First-principles data

Task: estimate the Boltzmann equation in the hybrid HSE06 result for NdK3Sb2O6 (P-3, trigonal) (temperature: 300).
Answer: orientation-averaged phonon thermal conductivity at 300 K calculated with the HSE06 hybrid functional 1.08 W/(m·K), phonon thermal conductivity κ_ph in the direction where it is lowest, from the Boltzmann equation with HSE06 at 300 K 0.69 W/(m·K), ratio of maximum to minimum directional lattice thermal conductivity at 300 K from the Boltzmann transport equation with HSE06 1.83, average phonon linewidth as a percentage of frequency at 300 K from a BTE calculation at the HSE06 level 7.08 % and wave-like tunneling fraction of κ_L at 300 K from the Boltzmann transport equation with HSE06 28.68 %

Task: estimate the Boltzmann equation in the hybrid HSE06 result for Al4BeNa8Si7O24Cl2 (P-4, tetragonal) (temperature: 300).
Answer: orientation-averaged phonon thermal conductivity at 300 K calculated with the HSE06 hybrid functional 4.02 W/(m·K), phonon thermal conductivity κ_ph in the direction where it is lowest, from the Boltzmann equation with HSE06 at 300 K 3.83 W/(m·K), ratio of maximum to minimum directional lattice thermal conductivity at 300 K from the Boltzmann transport equation with HSE06 1.07, average phonon linewidth as a percentage of frequency at 300 K from a BTE calculation at the HSE06 level 2.46 % and wave-like tunneling fraction of κ_L at 300 K from the Boltzmann transport equation with HSE06 15.84 %

Task: estimate the Boltzmann equation in the hybrid HSE06 result for hafnium silver nitride (Hf2AgN) (P63/mmc, hexagonal) (temperature: 300) (remark: without scattering by electrons; metallic, and in good metals electrons carry most of the heat; the lattice part leaves out scattering by electrons, so may be too high).
Answer: orientation-averaged phonon thermal conductivity at 300 K calculated with the HSE06 hybrid functional 7.91 W/(m·K), phonon thermal conductivity κ_ph in the direction where it is lowest, from the Boltzmann equation with HSE06 at 300 K 3.90 W/(m·K) and ratio of maximum to minimum directional lattice thermal conductivity at 300 K from the Boltzmann transport equation with HSE06 2.54

Task: estimate the Boltzmann equation in the hybrid HSE06 result for lanthanum molybdenum oxide (LaMoO3) (Pnma, orthorhombic) (temperature: 300) (remark: without scattering by spins).
Answer: orientation-averaged phonon thermal conductivity at 300 K calculated with the HSE06 hybrid functional 5.16 W/(m·K), phonon thermal conductivity κ_ph in the direction where it is lowest, from the Boltzmann equation with HSE06 at 300 K 4.72 W/(m·K) and ratio of maximum to minimum directional lattice thermal conductivity at 300 K from the Boltzmann transport equation with HSE06 1.17

Q: What does Boltzmann equation in the hybrid HSE06 give for ordered In0.5Al0.5N (I-42d, tetragonal) (temperature: 300)?
A: The orientation-averaged phonon thermal conductivity at 300 K calculated with the HSE06 hybrid functional is 58.8 W/(m·K), the phonon thermal conductivity κ_ph in the direction where it is lowest, from the Boltzmann equation with HSE06 at 300 K is 54.48 W/(m·K), the ratio of maximum to minimum directional lattice thermal conductivity at 300 K from the Boltzmann transport equation with HSE06 is 1.12, the average phonon linewidth as a percentage of frequency at 300 K from a BTE calculation at the HSE06 level is 0.36 % and the wave-like tunneling fraction of κ_L at 300 K from the Boltzmann transport equation with HSE06 is 0.29 %.

Q: What does Boltzmann equation in the hybrid HSE06 give for ScV2O6 (P21) (temperature: 300) (remark: without scattering by spins)?
A: The orientation-averaged phonon thermal conductivity at 300 K calculated with the HSE06 hybrid functional is 3.19 W/(m·K), the phonon thermal conductivity κ_ph in the direction where it is lowest, from the Boltzmann equation with HSE06 at 300 K is 2.59 W/(m·K) and the ratio of maximum to minimum directional lattice thermal conductivity at 300 K from the Boltzmann transport equation with HSE06 is 1.56.

Task: estimate the Boltzmann equation in the hybrid HSE06 result for Mg3CdS4 (Pmn21) (temperature: 300).
Answer: orientation-averaged phonon thermal conductivity at 300 K calculated with the HSE06 hybrid functional 9.3 W/(m·K), phonon thermal conductivity κ_ph in the direction where it is lowest, from the Boltzmann equation with HSE06 at 300 K 8.26 W/(m·K), ratio of maximum to minimum directional lattice thermal conductivity at 300 K from the Boltzmann transport equation with HSE06 1.20, average phonon linewidth as a percentage of frequency at 300 K from a BTE calculation at the HSE06 level 1.00 % and wave-like tunneling fraction of κ_L at 300 K from the Boltzmann transport equation with HSE06 2.00 %

Q: What does Boltzmann equation in the hybrid HSE06+D3 give for bismuth indium telluride (BiInTe) (P-3m1, trigonal) (temperature: 300) (remark: without scattering by electrons)?
A: The orientation-averaged phonon thermal conductivity at 300 K calculated with the HSE06 hybrid functional is 2.65 W/(m·K), the phonon thermal conductivity κ_ph in the direction where it is lowest, from the Boltzmann equation with HSE06 at 300 K is 1.25 W/(m·K) and the ratio of maximum to minimum directional lattice thermal conductivity at 300 K from the Boltzmann transport equation with HSE06 is 2.67.

Q: What does Boltzmann equation in the hybrid HSE06 give for calcium yttrium telluride (CaY2Te4) (C2/m, monoclinic) (temperature: 300)?
A: The orientation-averaged phonon thermal conductivity at 300 K calculated with the HSE06 hybrid functional is 2.66 W/(m·K), the phonon thermal conductivity κ_ph in the direction where it is lowest, from the Boltzmann equation with HSE06 at 300 K is 1.64 W/(m·K), the ratio of maximum to minimum directional lattice thermal conductivity at 300 K from the Boltzmann transport equation with HSE06 is 2.32, the average phonon linewidth as a percentage of frequency at 300 K from a BTE calculation at the HSE06 level is 1.45 % and the wave-like tunneling fraction of κ_L at 300 K from the Boltzmann transport equation with HSE06 is 3.24 %.

Q: What does Boltzmann equation in the hybrid HSE06+D3 give for tin oxide (Sn2O3) (P21/c, monoclinic) (temperature: 300)?
A: The orientation-averaged phonon thermal conductivity at 300 K calculated with the HSE06 hybrid functional is 9.4 W/(m·K), the phonon thermal conductivity κ_ph in the direction where it is lowest, from the Boltzmann equation with HSE06 at 300 K is 4.06 W/(m·K), the ratio of maximum to minimum directional lattice thermal conductivity at 300 K from the Boltzmann transport equation with HSE06 is 3.37, the average phonon linewidth as a percentage of frequency at 300 K from a BTE calculation at the HSE06 level is 0.99 % and the wave-like tunneling fraction of κ_L at 300 K from the Boltzmann transport equation with HSE06 is 2.51 %.

Q: What does Boltzmann equation in the hybrid HSE06 give for ordered Mg0.5Hg0.5Te (I-42d, tetragonal) (temperature: 300)?
A: The orientation-averaged phonon thermal conductivity at 300 K calculated with the HSE06 hybrid functional is 1.17 W/(m·K), the phonon thermal conductivity κ_ph in the direction where it is lowest, from the Boltzmann equation with HSE06 at 300 K is 1.15 W/(m·K), the ratio of maximum to minimum directional lattice thermal conductivity at 300 K from the Boltzmann transport equation with HSE06 is 1.04, the average phonon linewidth as a percentage of frequency at 300 K from a BTE calculation at the HSE06 level is 3.11 % and the wave-like tunneling fraction of κ_L at 300 K from the Boltzmann transport equation with HSE06 is 5.97 %.

Task: estimate the Boltzmann equation in the hybrid HSE06 result for ordered MgSe0.5S0.5 (R-3m, rhombohedral) (temperature: 300).
Answer: orientation-averaged phonon thermal conductivity at 300 K calculated with the HSE06 hybrid functional 5.1 W/(m·K), phonon thermal conductivity κ_ph in the direction where it is lowest, from the Boltzmann equation with HSE06 at 300 K 5.10 W/(m·K), ratio of maximum to minimum directional lattice thermal conductivity at 300 K from the Boltzmann transport equation with HSE06 1.00, mode-averaged phonon linewidth normalized by frequency at 300 K with the HSE06 hybrid functional 2.5 % and wave-like tunneling fraction of κ_L at 300 K from the Boltzmann transport equation with HSE06 4.18 %

Task: estimate the Boltzmann equation in the hybrid HSE06 result for ordered CdSe0.5S0.5 (R3m, rhombohedral) (temperature: 300).
Answer: orientation-averaged phonon thermal conductivity at 300 K calculated with the HSE06 hybrid functional 10.1 W/(m·K), phonon thermal conductivity κ_ph in the direction where it is lowest, from the Boltzmann equation with HSE06 at 300 K 10.04 W/(m·K), ratio of maximum to minimum directional lattice thermal conductivity at 300 K from the Boltzmann transport equation with HSE06 1.01, average phonon linewidth as a percentage of frequency at 300 K from a BTE calculation at the HSE06 level 2.05 % and wave-like tunneling fraction of κ_L at 300 K from the Boltzmann transport equation with HSE06 0.81 %

Task: estimate the Boltzmann equation in the hybrid HSE06 result for Ge5Te6 (P-31c) (temperature: 300) (remark: k-mesh untested).
Answer: orientation-averaged phonon thermal conductivity at 300 K calculated with the HSE06 hybrid functional 0.509 W/(m·K), phonon thermal conductivity κ_ph in the direction where it is lowest, from the Boltzmann equation with HSE06 at 300 K 0.46 W/(m·K) and ratio of maximum to minimum directional lattice thermal conductivity at 300 K from the Boltzmann transport equation with HSE06 1.15

Task: estimate the Boltzmann equation in the hybrid HSE06 result for Ca2MnSnO6 (P21/c) (temperature: 300) (remark: without scattering by spins).
Answer: orientation-averaged phonon thermal conductivity at 300 K calculated with the HSE06 hybrid functional 6.31 W/(m·K), phonon thermal conductivity κ_ph in the direction where it is lowest, from the Boltzmann equation with HSE06 at 300 K 5.91 W/(m·K) and ratio of maximum to minimum directional lattice thermal conductivity at 300 K from the Boltzmann transport equation with HSE06 1.19

Task: estimate the Boltzmann equation in the hybrid HSE06 result for rhodium oxide (Rh2O3) (R-3c, rhombohedral) (temperature: 300).
Answer: orientation-averaged phonon thermal conductivity at 300 K calculated with the HSE06 hybrid functional 82.72 W/(m·K), phonon thermal conductivity κ_ph in the direction where it is lowest, from the Boltzmann equation with HSE06 at 300 K 81.02 W/(m·K), ratio of maximum to minimum directional lattice thermal conductivity at 300 K from the Boltzmann transport equation with HSE06 1.06, mode-averaged phonon linewidth normalized by frequency at 300 K with the HSE06 hybrid functional 0.4 % and wave-like tunneling fraction of κ_L at 300 K from the Boltzmann transport equation with HSE06 0.24 %